Simulation summary

[r2SCAN with HSE06 band edges] Ag1 In1 S5 Zn3 [P1], Sr_Ag, 1a site at x = 0.5, y = 0.52, z = 0.6, growth conditions giving the lowest defect formation energy (remark: further charges may be stable): defect formation energy of the +1 charge state for EF at the valence band edge = -0.12 eV, defect formation energy of the -1 charge state for EF at the valence band edge = 4.87 eV
[r2SCAN with HSE06 band edges] Hg2 S3 Zn1 [Cmc2₁], Hᵢ, optimal growth conditions for forming the defect: defect formation energy of the +1 charge state for EF at the valence band edge = 0.12 eV, defect formation energy of the 0 charge state for EF at the valence band edge = 1.38 eV
[r2SCAN+rVV10 with HSE06 band edges] rhombohedral Bi2Te3 [R-3m], N on Te's site, site 6c at 0 0 0.21, in the growth that favours it most: defect formation energy of the +1 charge state for EF at the valence band edge = 4.19 eV, defect formation energy of the 0 charge state for EF at the valence band edge = 3.50 eV, defect formation energy of the -1 charge state for EF at the valence band edge = 3.50 eV
[r2SCAN with HSE06 band edges] SrMg2S3 [P-3m1], Cl on S's site, site 1b at 0 0 0.5, in the growth that favours it most: defect formation energy of the +1 charge state for EF at the valence band edge = -2.30 eV, defect formation energy of the 0 charge state for EF at the valence band edge = 1.20 eV
[r2SCAN+rVV10 with HSE06 band edges] Bi3 In1 Se8 Sn2 [C2/m], V_Bi, 2a site at x = 0, y = 0, z = 0, growth conditions giving the lowest defect formation energy (remark: further charges may be stable): defect formation energy of the 0 charge state for EF at the valence band edge = 2.01 eV, defect formation energy of the -1 charge state for EF at the valence band edge = 2.01 eV, defect formation energy of the -2 charge state for EF at the valence band edge = 2.02 eV, defect formation energy of the -3 charge state for EF at the valence band edge = 2.05 eV
[r2SCAN with HSE06 band edges] Al1 N1 [P4₂/mnm], V_Al, optimal growth conditions for forming the defect: defect formation energy of the +2 charge state for EF at the valence band edge = 6.75 eV, defect formation energy of the -2 charge state for EF at the valence band edge = 11.90 eV, defect formation energy of the -3 charge state for EF at the valence band edge = 15.38 eV
[r2SCAN+rVV10 with HSE06 band edges] 4H-SnS₂, S_Sn, optimal growth conditions for forming the defect (remark: further charges may be stable): defect formation energy of the +2 charge state for EF at the valence band edge = 2.14 eV, defect formation energy of the +1 charge state for EF at the valence band edge = 1.47 eV, defect formation energy of the 0 charge state for EF at the valence band edge = 1.77 eV
[r2SCAN with HSE06 band edges] Ho3 S6 Tb1 [P2₁/m], Zr_Ho, Wyckoff site 2e at 0.16, 0.25, 0.58, growth conditions giving the lowest defect formation energy: defect formation energy of the +1 charge state for EF at the valence band edge = -1.52 eV, defect formation energy of the 0 charge state for EF at the valence band edge = 0.34 eV
[r2SCAN+rVV10 with HSE06 band edges] ordered In₀.₅Al₀.₅Sb [I4̄2d], Sbᵢ, optimal growth conditions for forming the defect (remark: further charges may be stable): defect formation energy of the +3 charge state for EF at the valence band edge = 2.25 eV, defect formation energy of the +2 charge state for EF at the valence band edge = 2.43 eV, defect formation energy of the +1 charge state for EF at the valence band edge = 2.58 eV, defect formation energy of the 0 charge state for EF at the valence band edge = 2.95 eV, defect formation energy of the -1 charge state for EF at the valence band edge = 3.78 eV, defect formation energy of the -2 charge state for EF at the valence band edge = 5.44 eV
[r2SCAN with HSE06 band edges] F1 Se1 Y1 [P2₁/m], F_Se, Wyckoff site 2e at 0.16, 0.25, 0.99, growth conditions giving the lowest defect formation energy: defect formation energy of the +1 charge state for EF at the valence band edge = -1.04 eV, defect formation energy of the 0 charge state for EF at the valence band edge = 1.94 eV
[r2SCAN+rVV10 with HSE06 band edges] C₂₁H₁₄BrClN₂ [P1̄], V_H, 2i site at (0.3, 0.9, 0.09), in equilibrium with the host's decomposition products (remark: further charges may be stable): defect formation energy of the +1 charge state for EF at the valence band edge = 1.75 eV, defect formation energy of the 0 charge state for EF at the valence band edge = 2.31 eV, defect formation energy of the -1 charge state for EF at the valence band edge = 5.52 eV
[r2SCAN with HSE06 band edges] Li4GeO4 [Cmcm], Li on Ge's site, in the growth that favours it most: defect formation energy of the -2 charge state for EF at the valence band edge = 9.37 eV, defect formation energy of the -3 charge state for EF at the valence band edge = 14.29 eV